Simulation summary

Calculations on CoNi₄Si₁₀(101) (No. 87) (9.1 Å thick) with PBEsol yield a calculated band gap Eg of 0.0 eV. Calculations on Fe substituting for Al (next to 6 Al, 1 Co, 1 Cu and 3 Rh) in RhCoCu2Al6 (P3m1) (1 in 18) with PBEsol yield a mean density of states in a window of roughly ±0.4 eV centred on EF of 0.417 states/eV per atom, a degree of spin polarisation around EF of -9.09 %, a total spin magnetic moment of the cell of 3.499 Bohr magnetons and a largest single-site spin moment (m_max) of 2.882 Bohr magnetons.